Computed values

Formula, Symmetry, Case, Functional, Result
calcium oxide (CaO), -, -1.6% uniaxial strain parallel to [110], r2SCAN meta-GGA, strain energy Es 2.229 meV/atom; uniaxial stress σ (positive in tension) -3.260 GPa
monoclinic ordered Zr0.5Ti0.5O2, C2, -1.5% (001) biaxial strain, r2SCAN meta-GGA, strain energy Es 3.863 meV/atom; mean in-plane normal stress in the tension-positive convention -3.172 GPa